First-principles data

DFT-HSE06 run on CsAu3Se2 [P-3m1] finished: computed least direct gap = 2.98 eV
DFT-HSE06 run on HgTe3Tl4 [#72] finished: computed least direct gap = 0.66 eV
DFT-HSE06 run on ordered In0.2Al0.8As [#4] finished: computed least direct gap = 2.26 eV
DFT-HSE06 run on Cu2S4TiZn [#111] finished: computed least direct gap = 2.88 eV
DFT-HSE06 run on Cu2S4SnZn [#82] finished: computed least direct gap = 1.31 eV
DFT-PBEsol run on AgCdKTe2 [#119] finished: computed least direct gap = 0.95 eV
DFT-r2SCAN run on Mn3O2(PO4)2 [P-1] finished: computed least direct gap = 0.92 eV
r²SCAN+U run on AgMnO2 [C2/m] finished: computed least direct gap = 1.36 eV
DFT-HSE06 run on Cl3CsZn [#221] finished: computed least direct gap = 3.19 eV
DFT-HSE06 run on NaMoF4 [P21/c] finished: computed least direct gap = 4.08 eV
DFT-HSE06 run on Au2MgS2 [#122] finished: computed least direct gap = 2.65 eV
DFT-HSE06 run on MgRb2S4Si [#5] finished: computed least direct gap = 4.33 eV
r²SCANh run on As2HgO6 [#162] finished: computed least direct gap = 3.29 eV, computed band gap with spin-orbit coupling = 2.39 eV, density = 7.25 g/cm³, energy above competing phases = -54 meV/atom
DFT-HSE06 run on F6FeMgNa2 [#12] finished: computed least direct gap = 3.98 eV
DFT-HSE06 run on FO2Pa [#63] finished: computed least direct gap = 4.79 eV
DFT-HSE06 run on CaMg5P4 [#164] finished: computed least direct gap = 2.79 eV, density = 2.32 g/cm³, energy above competing phases = 18 meV/atom